Simulation summary

Compound & Space group & System & Functional & Volume per atom [Å³ per atom] \\
\hline
MgSnP2 & R3m & - & SevenNet-0 (machine-learned potential) & 25.7 \\
Al$_{2}$NP & R3m & biaxial ε$_{∥}$ = -2%, (0001) plane & PET-OMat-S+D3(BJ) (machine-learned potential) & 14.4 \\
WMoCSi & P3m1 & +2% biaxial strain in the (0001) plane & r2SCAN & 12.8 \\
Ti$_{3}$TaCo$_{12}$ & R$\bar{3}$m & biaxial ε$_{∥}$ = -1.2%, (0001) plane & MACE-MPA-0 (machine-learned potential) & 11.6 \\